DFT results

When Lu2BeO4 in I4/mmm is calculated with r2SCAN meta-GGA, the E_f is -3.23 eV atom⁻¹.
When Cu3In2Ga3P2S6 in I-43m is calculated with HSE06 hybrid DFT, the computed Eg^dir is 1.88 eV.
When CoGaTaS5 in P-3m1 is calculated with r²SCAN+rVV10, the theoretical density is 5.31 g cm⁻³, the E_compound − E_competing phases is 97 meV atom⁻¹, the cohesive energy Ec is 4.75 eV atom⁻¹ and the N(EF) is 0.54 per eV per atom.
We ran r2SCAN meta-GGA on RbN in I41/amd and found that its total magnetic moment per atom is 0.00 μB per atom.
When Ag2CoGe2Te5 in R-3m is calculated with r²SCAN+rVV10, the theoretical density is 7.01 g cm⁻³, the E_compound − E_competing phases is 98 meV atom⁻¹, the cohesive energy Ec is 3.21 eV atom⁻¹ and the N(EF) is 0.20 per eV per atom.
When the (121) surface of Cr5PdGa6 in Immm is calculated with r2SCAN meta-GGA, the WF is 4.37 eV.
We ran r²SCAN+rVV10 on Cu3AlP2 in Pna21 and found that its E_f is -0.19 eV atom⁻¹.
We ran r2SCAN meta-GGA on the (221) surface of A15 Nb3Ga in Pm-3n and found that its specific surface energy is 2.12 J m⁻².
We ran GGA-PBEsol on a CoRhAs(100) slab in Pnma and found that its specific surface energy is 1.23 J m⁻².
When Hf2Si3Bi2 in P21/m is calculated with r²SCAN+rVV10, the V/N is 22.3 Å³/atom.
When YbSiBr6 in P-1 is calculated with r²SCAN+rVV10, the theoretical density is 4.01 g cm⁻³, the E_compound − E_competing phases is 30 meV atom⁻¹, the cohesive energy Ec is 3.37 eV atom⁻¹ and the N(EF) is 0.62 per eV per atom.
We ran HSE06 hybrid DFT on Fe4GeO8 in P63mc and found that its computed Eg^dir is 2.87 eV.
When Ge2B2O7 in C2 is calculated with r2SCAN meta-GGA, the E_f is -2.11 eV atom⁻¹.
When the (001) surface of Sr4CaFe5O15 in P4/m is calculated with r2SCAN meta-GGA, the specific surface energy is 1.16 J m⁻².
When NbMn3Os2 in C2/m is calculated with r2SCAN meta-GGA, the largest site-resolved magnetic moment is 3.62 Bohr magnetons, the Js is 0.00 T, the absolute DOS spin polarization at EF is 0.00 % and the energy of the lowest non-ferromagnetic order relative to the ferromagnetic state is -175 meV per magnetic atom.
We ran r2SCAN meta-GGA on BaSiBi2 in P21 and found that its E_f is -0.51 eV atom⁻¹.